Simulation summary

HSE06 on r2SCAN geometries run on amorphous InGaZnO4 of low density (4.75 g/cm³), O atom (bonded to 1 In and 2 Ga at 1.86 to 2.14 Å), defect-free, quenched sample 4 (remark: such values missed their lab check; a learned potential made the glass) finished: ¹⁷O quadrupole coupling constant (C_Q) = 6.04 MHz